Computed values

- HfTi5V2N4 (#6), neutral N self-interstitial, 36 atoms per supercell: rev-vdW-DF2 electronic DOS in a window of about ±0.4 eV centered on the Fermi energy 0.564 states/eV per atom
- CaLaBi6 (#123), neutral Bi vacancy defect (next to 8 Bi, 2 Ca and 2 La), 32 atoms per supercell: LDA (remark: doubtful) electronic DOS in a window of about ±0.4 eV centered on the Fermi energy 0.573 states/eV per atom
- Sn2Ge3 (#5): r2SCAN+rVV10 electronic DOS in a window of about ±0.4 eV centered on the Fermi energy 0.034 states/eV per atom
- SrMg6Ag2 (#123), K-on-Sr substitution, sublattice concentration 1/4: GGA-PBEsol electronic DOS in a window of about ±0.4 eV centered on the Fermi energy 0.407 states/eV per atom
- TaIrSi (Pnma), Hf substituting for Ta, 1 in 8: r²SCAN electronic DOS in a window of about ±0.4 eV centered on the Fermi energy 0.313 states/eV per atom
- CuAl2-type AgIn2, W-on-Ag substitution, sublattice concentration 1/8: HSE03 electronic DOS in a window of about ±0.4 eV centered on the Fermi energy 0.450 states/eV per atom
- RuZnSn4 (#140), neutral Sn vacancy defect, 24 atoms per supercell: HSE electronic DOS in a window of about ±0.4 eV centered on the Fermi energy 0.233 states/eV per atom
- La2RuAgC (P4/mmm), neutral La-on-Ru antisite, 30-atom cell: HSE electronic DOS in a window of about ±0.4 eV centered on the Fermi energy 0.483 states/eV per atom
- Pt5InGe (P4/mmm): r2SCAN+SOC electronic DOS in a window of about ±0.4 eV centered on the Fermi energy 0.442 states/eV per atom
- RhPt3Al4 (#146), Ir-on-Pt substitution, sublattice concentration 1/12: r2SCAN+SOC electronic DOS in a window of about ±0.4 eV centered on the Fermi energy 0.411 states/eV per atom
- Mg3Ag2Ga9 (#71): rev-vdW-DF2 electronic DOS in a window of about ±0.4 eV centered on the Fermi energy 0.297 states/eV per atom
- LaPt4Al3 (#12): GGA-PBEsol electronic DOS in a window of about ±0.4 eV centered on the Fermi energy 0.307 states/eV per atom
- SrAuAg2 (#160), Cd-on-Ag substitution (10-fold site), sublattice concentration 1/16: GGA-PBEsol electronic DOS in a window of about ±0.4 eV centered on the Fermi energy 0.349 states/eV per atom
- Ta3In (#123): LDA electronic DOS in a window of about ±0.4 eV centered on the Fermi energy 0.599 states/eV per atom
- BaMnFeAs2 (#119), Cd-on-Mn substitution, sublattice concentration 1/5: r²SCAN (remark: doubtful) electronic DOS in a window of about ±0.4 eV centered on the Fermi energy 0.543 states/eV per atom, spin polarisation of the electronic states near the Fermi level -11.69 %, total spin magnetic moment of the cell 32.26 Bohr magnetons
- Sc6N5 (#12), neutral N vacancy defect (site 1 of 3), 33 atoms per supercell: HSE electronic DOS in a window of about ±0.4 eV centered on the Fermi energy 0.218 states/eV per atom